DFT results

When O2* → 2 O* on acac-precovered Ru(0001) (1.9 acac/nm²) (1.59 nm² cell, acac: acetylacetonate) is calculated with RPBE//rev-vdW-DF2 (remark: no saddle, as the path falls straight to the products), the E_max(proposed path) − E(separately adsorbed products) is 3.14 eV.